Compound & Space group & Case & Method & Remark & Result \\
\hline
RhCu$_{2}$ & Immm & - & r²SCAN & - & formation energy 0.1 eV per atom \\
FrCsPb$_{2}$F$_{6}$ & Fm$\bar{3}$m & -2.4% equibiaxial strain in (111), other strain components zero & B3LYP & without LO-TO splitting & highest zone-center phonon 436 cm⁻¹ \\
Zn$_{4}$GaSi & Pmmm & - & HSE06 & - & computed band gap 0.0 eV \\
MgZrCuZn & F$\bar{4}$3m & - & LDA & - & volume 16 Å³ per atom \\
Al$_{3}$PAs$_{2}$ & Imm2 & - & r²SCAN & without LO-TO splitting & highest zone-center phonon 423 cm⁻¹ \\
ordered Sn$_{0.25}$Si$_{0.25}$Ge$_{0.5}$ & P$\bar{4}$m2 & (001) in-plane biaxial strain of -1.5% & GFN1-xTB (tight binding) & - & energy relative to the unstrained cell 2.866 meV/atom; mean in-plane stress, positive in tension -1.187 GPa \\
SrCaPd2Si2 & P4mm & - & rev-vdW-DF2 & - & formation energy -0.7 eV per atom \\
TiReS$_{2}$Te$_{2}$ & P3m1 & - & HSE06+D3(BJ) & - & density of states within about 0.2 eV of the Fermi level 0.561 states/eV per atom; elastic constant C11 70.16 GPa; elastic constant C12 109.8 GPa; elastic constant C13 16.78 GPa; elastic constant C33 77.92 GPa; elastic constant C44 10.80 GPa \\
Ba$_{2}$CoAgC & P4/mmm & - & GGA-PBEsol & - & density of states within about 0.2 eV of the Fermi level 0.583 states/eV per atom; shear modulus (Hill average) 24.15 GPa; Young's modulus (Hill average) 63.34 GPa; elastic constant C11 98.86 GPa; elastic constant C12 25.80 GPa; elastic constant C13 13.39 GPa \\
TiMnMo & Imma & - & r²SCAN & doubtful & density 7.224 g/cm³; mean distance to the nearest neighbour 2.659 Å; lattice constant a 5.003 Å; lattice constant b 5.128 Å; lattice constant c 7.123 Å; mean distance from the Mn site to its 6 nearest neighbours 2.538 Å \\
Rb$_{2}$PdF$_{2}$I$_{2}$ & Pmm2 & - & DD-RSH-CAM & - & computed band gap 3.3 eV \\
Na$_{5}$PS & P4/mmm & - & GGA-PBEsol & - & computed band gap 0.6 eV \\